At the r²SCAN level, an O atom (bonded to 2 In and 2 Ga; 2.93 Å from the defect) at an O vacancy with one H 2.6 Å away (charge -1; as H on metal; the missing O was bonded to 3 In; the metals nearest to the vacant site are In at 1.6 Å, In at 2.2 Å, In at 2.5 Å, In at 2.8 Å and Ga at 3.0 Å) in amorphous In-Ga mixed oxide with a molar In-to-Ga ratio of 3:1 (remark: not checked against measurements; a learned potential made the glass; it may ionize in a larger cell; metals trap two of the electrons, and in HSE06 such forms are almost never as stable as charge +1; without the cell's charged background, about 0.2 eV higher per unit of positive charge; with the core hole its sign may differ) shows an initial-state contribution to the O 1s binding energy shift from the average over O atoms in the defect-free film of 0.56 eV and a change in the atom's initial-state O 1s binding energy on introducing the defect of 0.03 eV.

At the r²SCAN level, an O atom (bonded to 3 In; 3.44 Å from the defect) at interstitial H (charge -1; as H on metal; nearest metals In at 1.8 Å, In at 2.3 Å, Ga at 2.5 Å, In at 3.2 Å and Ga at 3.5 Å) in amorphous In-Ga oxide (In:Ga = 2:1) (remark: not checked against measurements; a learned potential made the glass; usually not the lowest form at this charge; without the cell's charged background, about 0.2 eV higher per unit of positive charge; with the core hole its sign may differ) shows an initial-state contribution to the O 1s binding energy shift from the average over O atoms in the defect-free film of -0.35 eV and a change in the atom's initial-state O 1s binding energy on introducing the defect of -0.12 eV.

At the r²SCAN level, an O atom (bonded to 1 In and 3 Zn; 3.47 Å from the defect) (the lower in shift of 2 such) at an O vacancy with one H 4.2 Å away (charge -1; as H on metal; the missing O was bonded to 2 In and 2 Zn; the metals nearest to the vacant site are In at 1.6 Å, Zn at 2.0 Å, Zn at 2.5 Å, In at 3.1 Å and Zn at 3.3 Å) in amorphous In-Zn mixed oxide with a molar In-to-Zn ratio of 1:2 (remark: not checked against measurements; a learned potential made the glass; it may ionize in a larger cell; metals trap two of the electrons, and in HSE06 such forms are almost never as stable as charge +1; without the cell's charged background, about 0.2 eV higher per unit of positive charge; with the core hole its sign may differ) shows an initial-state contribution to the O 1s binding energy shift from the average over O atoms in the defect-free film of -0.39 eV and a change in the atom's initial-state O 1s binding energy on introducing the defect of -0.40 eV.

According to r²SCAN, an O atom (bonded to 4 In; 3.00 Å from the defect) at an O vacancy with one H 2.5 Å away (charge -1; as H on metal; the missing O was bonded to 4 In; the metals nearest to the vacant site are In at 1.9 Å, In at 2.0 Å, In at 2.0 Å, In at 2.4 Å and In at 3.7 Å) in a-InGaZnO (In:Ga:Zn = 4:1:1) (remark: not checked against measurements; a learned potential made the glass; the structure isn't a minimum in HSE06; it may ionize in a larger cell; metals trap two of the electrons, and in HSE06 such forms are almost never as stable as charge +1; includes a lasting rearrangement of the glass; without the cell's charged background, about 0.2 eV higher per unit of positive charge; with the core hole its sign may differ) has an initial-state contribution to the O 1s binding energy shift from the average over O atoms in the defect-free film of -0.20 eV and a change in the atom's initial-state O 1s binding energy on introducing the defect of 0.27 eV.

According to r²SCAN, an O atom (bonded to 2 In and 1 Ga; 2.94 Å from the defect) at an O vacancy (charge +2; the missing O was bonded to 1 In and 3 Zn; nearest metals Zn at 1.9 Å, Zn at 2.1 Å, In at 2.5 Å, Zn at 2.6 Å and Zn at 3.1 Å) in a-InGaZnO (In:Ga:Zn = 2:1:3) (remark: not checked against measurements; a learned potential made the glass; without the cell's charged background, about 0.2 eV higher per unit of positive charge; with the core hole its sign may differ) has an initial-state contribution to the O 1s binding energy shift from the average over O atoms in the defect-free film of -0.25 eV and a change in the atom's initial-state O 1s binding energy on introducing the defect of 0.17 eV.

At the r²SCAN level, an O atom (bonded to 4 Zn; 3.46 Å from the defect) at interstitial H (charge -1; as a hydroxyl; nearest metals In at 2.5 Å, Zn at 2.5 Å, Zn at 2.6 Å, Zn at 2.6 Å and Zn at 2.7 Å) in amorphous In-Zn mixed oxide with a molar In-to-Zn ratio of 1:3 (remark: not checked against measurements; a learned potential made the glass; it may ionize in a larger cell; metals trap two of the electrons, and in HSE06 such forms are almost never as stable as charge +1; includes a lasting rearrangement of the glass; without the cell's charged background, about 0.2 eV higher per unit of positive charge; with the core hole its sign may differ) shows an initial-state contribution to the O 1s binding energy shift from the average over O atoms in the defect-free film of -0.10 eV and a change in the atom's initial-state O 1s binding energy on introducing the defect of -0.11 eV.

At the r²SCAN level, an O vacancy holding one H (charge +1) in a-InGaZnO (In:Ga:Zn = 1:2:1) (remark: not checked against measurements; a learned potential made the glass; without the cell's charged background, about 0.2 eV higher per unit of positive charge; with the core hole its sign may differ; some sites include a lasting rearrangement of the glass) shows an initial-state ΔEB(O 1s) (mean for the defect's O neighbors within 4 Å, referenced to the same atoms in the defect-free cell, averaged over 24 sites) of 0.10 eV, an initial-state chemical shift of the O 1s binding energy (average for neighbouring O atoms up to 4 Å from the defect, relative to their own defect-free values, lower end of the range over 24 sites) of -0.10 eV and an initial-state O 1s core-level shift (CLS) in binding energy, averaged over O within a 4 Å radius of the defect versus the same atoms in the pristine host, highest among 24 defect sites of 0.26 eV.

At the r²SCAN level, an O atom (bonded to 3 Ga; 2.95 Å from the defect) at an O vacancy holding one H (charge +1; as H on metal; the missing O was bonded to 1 In and 2 Ga; nearest metals Ga at 1.8 Å, In at 2.2 Å, Ga at 2.5 Å, Ga at 3.4 Å and Ga at 3.8 Å) in amorphous In-Ga-Zn oxide (In:Ga:Zn = 2:3:1) (remark: not checked against measurements; a learned potential made the glass; without the cell's charged background, about 0.2 eV higher per unit of positive charge; with the core hole its sign may differ) shows an initial-state contribution to the O 1s binding energy shift from the average over O atoms in the defect-free film of -0.10 eV and a change in the atom's initial-state O 1s binding energy on introducing the defect of -0.09 eV.

At the r²SCAN level, an O atom (bonded to 4 In; 2.86 Å from the defect) at an O vacancy holding one H (charge -1; as H on metal; the missing O was bonded to 2 In, 1 Ga and 1 Zn; nearest metals Zn at 2.0 Å, Ga at 2.1 Å, In at 2.3 Å, In at 2.5 Å and In at 3.2 Å) in a-InGaZnO (In:Ga:Zn = 3:1:1) (remark: not checked against measurements; a learned potential made the glass; it may ionize in a larger cell; metals trap two of the electrons, and in HSE06 such forms are almost never as stable as charge +1; without the cell's charged background, about 0.2 eV higher per unit of positive charge; with the core hole its sign may differ) shows an initial-state contribution to the O 1s binding energy shift from the average over O atoms in the defect-free film of 0.43 eV and a change in the atom's initial-state O 1s binding energy on introducing the defect of -0.08 eV.

At the r²SCAN level, an O atom (bonded to 3 In; 3.47 Å from the defect) at interstitial H (charge +1; as a hydroxyl; nearest metals Zn at 2.5 Å, Zn at 2.6 Å, In at 2.8 Å, In at 2.8 Å and In at 3.2 Å) in amorphous In-Ga-Zn oxide (In:Ga:Zn = 2:1:2) (remark: not checked against measurements; a learned potential made the glass; includes a lasting rearrangement of the glass; without the cell's charged background, about 0.2 eV higher per unit of positive charge; with the core hole its sign may differ) shows an initial-state contribution to the O 1s binding energy shift from the average over O atoms in the defect-free film of -0.04 eV and a change in the atom's initial-state O 1s binding energy on introducing the defect of 0.17 eV.

According to r²SCAN, an O atom (bonded to 1 Ga and 3 Zn; 2.44 Å from the defect) at an O vacancy holding one H (charge +1; as H on metal; the missing O was bonded to 2 Ga and 1 Zn; nearest metals Ga at 1.7 Å, Zn at 2.0 Å, Ga at 2.5 Å, Zn at 2.9 Å and Ga at 3.1 Å) in amorphous Ga-Zn mixed oxide with a molar Ga-to-Zn ratio of 2:1 (remark: not checked against measurements; a learned potential made the glass; includes a lasting rearrangement of the glass; without the cell's charged background, about 0.2 eV higher per unit of positive charge; with the core hole its sign may differ) has an initial-state contribution to the O 1s binding energy shift from the average over O atoms in the defect-free film of 0.46 eV and a change in the atom's initial-state O 1s binding energy on introducing the defect of 0.40 eV.

According to r²SCAN, an O atom (bonded to 2 In and 2 Zn; 3.73 Å from the defect) at interstitial H (charge +1; as a hydroxyl; nearest metals Zn at 2.5 Å, In at 2.7 Å, Zn at 3.0 Å, Zn at 3.1 Å and Ga at 3.4 Å) in amorphous InGaZnO4 of low density (5.24 g/cm³) (remark: not checked against measurements; a learned potential made the glass; includes a lasting rearrangement of the glass; without the cell's charged background, about 0.2 eV higher per unit of positive charge; with the core hole its sign may differ) has an initial-state contribution to the O 1s binding energy shift from the average over O atoms in the defect-free film of 0.22 eV and a change in the atom's initial-state O 1s binding energy on introducing the defect of 0.10 eV.